First-principles data

HSE06 run on Rb2MnI6 [Fm-3m, cubic] finished: total magnetic moment per atom = 0.3 μB/atom
r2SCAN run on ordered MoS0.5Se0.5Te [Cm, monoclinic], 2D sheet, 1 ML (remark: doubtful) finished: E_vac − E_CBM = 3.8 eV
BEEF-vdW run on Mg3Sc4Ru [P4/mmm, tetragonal], (110)-oriented surface, 6.8-Å-thick slab (remark: doubtful: it includes the strain energy of another functional's geometry) finished: surface energy = 1.2 J m⁻²
r²SCAN+rVV10 run on U2Co2In [P4/mbm, tetragonal], Y_U defect, 1/12 substitution finished: density of states within about 0.4 eV of the Fermi energy = 1.454 states/eV per atom
r²SCAN+D4 run on MgCu2P2O8 [P1, triclinic], P_Cu^{0} defect (site 2 of 2), calculated in a cell of 26 atoms finished: net magnetic moment of the simulation cell (spin only) = 0.000 Bohr magnetons, largest single-site spin moment (m_max) = 0.703 Bohr magnetons
PET-OMat-S (machine-learned potential) run on Nb5In [P4/mmm, tetragonal] finished: E_form = 0.0 eV per atom
r²SCAN+SOC run on Zr5Si3 [P-31m, trigonal], Al_Si defect, 1/18 substitution (remark: doubtful: it includes the strain energy of another functional's geometry) finished: substitutional energy = 1.2 eV
r²SCAN+D3(BJ)-ATM run on Ag2In [Pnma], neutral In-on-Ag antisite (site 1 of 2), 24-atom cell, Ag-rich finished: ΔEf = 0.6 eV